First-principles data

At the LDA level, CaTiO3 perovskite (pseudomorphic (001) layer, equibiaxial strain +1%, crystal symmetry P21, pseudocubic axis convention a ≤ b) (remark: not checked against measurements; functionals disagree on how polar it is; its symmetry isn't settled) shows a mean polar displacement of Ti along a of 0.019 Å, a mean polar displacement of Ti along b of 0.000 Å and a mean polar displacement of Ti along c of 0.000 Å.
At the GGA-PBEsol level, a rutile (001) TiO2/ZrO2 SL (1 and 1 cation planes in turn, stress-free, space group Cmc21, the ideal rutile cell's axes a ≤ b) (remark: not checked against measurements; undoped rutile TiO2 comes out much too soft) shows a mean polar displacement of Ti along a of 0.000 Å, a mean polar displacement of Ti along b of 0.000 Å and a mean polar displacement of Ti along c of 0.239 Å.
According to r²SCAN+rVV10, Ba-doped rutile TiO2 with 1 Ba replacing Ti and 2 interstitial H per 16 formula units (lowest-energy configuration found, relaxed to zero stress, space group P1, parent rutile axes with a ≤ b) (remark: not checked against measurements; the rutile cell is partly reconstructed; the rutile cell can't hold a distortion that may lower it; undoped rutile TiO2 comes out much too soft; includes local shifts around the defects) has a mean polar displacement of Ti along a of 0.074 Å, a mean polar displacement of Ti along b of 0.053 Å and a mean polar displacement of Ti along c of 0.024 Å.
According to GGA-PBEsol, anatase TiO2 with 1 In for Ti and 1 Cl for O in 8 formula units (lowest arrangement found, stress-free, space group Cm, the ideal anatase cell's axes a ≤ b) (remark: not checked against measurements; functionals give different forms of the anatase cell; functionals disagree on how polar it is; its symmetry isn't settled; includes local shifts around the defects) has a mean polar displacement of Ti along a of 0.000 Å, a mean polar displacement of Ti along b of 0.185 Å, a mean polar displacement of Ti along c of 0.032 Å and an ionic polarization from formal charges of 18.0 μC/cm².
According to GGA-PBEsol, rutile-phase TiO2 containing 2 Al in place of Ti and 1 vacant O site per 16 formula units (most stable configuration found, cell and ions fully relaxed, Cm symmetry, ideal rutile axes (a ≤ b)) (remark: not checked against measurements; functionals disagree on whether it's polar; undoped rutile TiO2 comes out much too soft; includes local shifts around the defects) has a mean polar displacement of Ti along a of 0.036 Å, a mean polar displacement of Ti along b of 0.036 Å and a mean polar displacement of Ti along c of 0.035 Å.
According to r²SCAN+rVV10, rutile TiO2 with 2 Al for Ti and 1 O vacancy in 8 formula units (lowest arrangement found, (101) film clamped to the lattice of MoO2, space group P1, the ideal rutile cell's axes) (remark: not checked against measurements; undoped rutile TiO2 comes out much too soft; includes local shifts around the defects) has a mean polar displacement of Ti along a of 0.080 Å, a mean polar displacement of Ti along b of 0.083 Å and a mean polar displacement of Ti along c of 0.042 Å.
At the r²SCAN+rVV10 level, an anatase cell of 8 TiO2 units in which aluminum replaces 2 of the titanium atoms and 1 oxygen atom is missing (lowest arrangement found, (001) film at -2% biaxial strain, space group P1, the ideal anatase cell's axes a ≤ b) (remark: not checked against measurements; the anatase cell is partly reconstructed; functionals give different forms of the anatase cell; an anion lies between two sites, so this means little; includes local shifts around the defects) shows a mean polar displacement of Ti along a of 0.008 Å, a mean polar displacement of Ti along b of 0.031 Å, a mean polar displacement of Ti along c of 0.046 Å and an ionic polarization from formal charges of 8.9 μC/cm².